Compound, Space group, System, Method, Cubic forces at classical thermal displacements percent of harmonic, Four phonon percent of heat carrying phonons scattering, Tunnelling percent of conductivity
AgRu(PO4)2, C2/m, at 600 K, r²SCAN, 20, 35, 32
Bi12SiO20 (bismuth silicon oxide), I23, T/K = 300, r²SCAN, 16, 36, 64
MgTe (magnesium telluride), P42/mnm, T/K = 300, r2SCAN+rVV10, 24, 19, 2
CuBaP, P-6m2, T/K = 600, r²SCAN, 28, 11, 3
CdSiN2, Pna21, T/K = 300, r²SCAN, 13, 5, 1
SrZnO2, Pnma, at 600 K, r²SCAN, 29, 11, 17
Zr2TeS3, C2/m, T/K = 300, r2SCAN+rVV10, 17, 6, 3
ScTaO4, Pnc2, at 300 K, r²SCAN, 14, 3, 4